First-principles data

Task: estimate the GGA-PBEsol result for ScMnGe in P-62m, hexagonal.
Answer: transverse elastic wave velocity in the polycrystal 3.558 km s⁻¹ and Debye temperature from elastic constants 468.8 K

Task: estimate the GGA-PBEsol result for Rh5Mn in P4/mmm, tetragonal.
Answer: transverse elastic wave velocity in the polycrystal 3.801 km s⁻¹ and Debye temperature from elastic constants 532.9 K

Q: What does r²SCAN give for Ca2CdTe3 in Immm, orthorhombic?
A: The transverse elastic wave velocity in the polycrystal is 2.118 km s⁻¹ and the Debye temperature from elastic constants is 222.9 K.

Task: estimate the r²SCAN result for FeV2InN in P4/mmm (on the lattice of FeCo2InN).
Answer: transverse elastic wave velocity in the polycrystal 3.688 km s⁻¹ and Debye temperature from elastic constants 546.2 K